Computed values

PET-OMat-S (machine-learned potential) predicts that intermetallic VZn3 (P6_3/mmc) (remark: without LO-TO splitting) has a highest phonon wavenumber at q = 0 (without LO–TO splitting) of 281 cm⁻¹.
GGA-PBEsol predicts that CsHF2 (R-3m) has a volume per atom of 22.9 Å³/atom.
modified Tersoff (force field) predicts that hexagonal diamond Si (P63/mmc) (-1.5% biaxial strain in the (10-10) plane) has a strain energy of 6.453 meV/atom and a mean in-plane normal stress in the tension-positive convention of -3.513 GPa.
GGA-PBEsol predicts that CsNO2 (Imm2) (remark: without LO-TO splitting) has a highest phonon wavenumber at q = 0 (without LO–TO splitting) of 1318 cm⁻¹.